Task: estimate the PBEsol+SOC + Landauer transport result for interstitial O at the asymmetric 35.4° grain boundary (1 -4 1)/(-11 -4 5) (Σ27) in fcc Ir (site ranked 40 of 123 from the most stable by a learned potential, 1.06 solute atoms per nm²) (remark: the same calculation in r2SCAN missed its lab check on pure metals' clean boundaries; the solute changed the boundary's structure).
Answer: specific resistance added to the clean boundary's 0.029 fΩ m², specific resistance 0.677 fΩ m², mean electron reflection probability (incident from the (1 -4 1) grain) 56.8 %, mean electron reflection probability (incident from the (-11 -4 5) grain) 56.5 % and Landauer conductance per area 0.8368 ×10¹⁵ S/m²